First-principles data

Formula, Case, Functional, Remark, Anharmonic wavenumber estimated from a Morse potential [cm-1]
low-cristobalite SiO2(101) (single-silanol coverage: 4.9 nm⁻²), "band of the O-H stretch of weakly hydrogen-bonded OH bonded to Si (the higher in wavenumber of 2 such; one mode per cell) at the reacting site after the step Zn-O-H* + HfCl4 → Zn-O-HfCl3* + HCl (earlier: ZnMe2 binds at O-H and loses Me as CH4, then H2O replaces the grafted group's Me with OH, releasing CH4), cell area 1.6 nm²", r²SCAN+rVV10, such values missed their lab check in r2SCAN+rVV10; the product may have lower forms; rough for a hydrogen-bonded group, 3599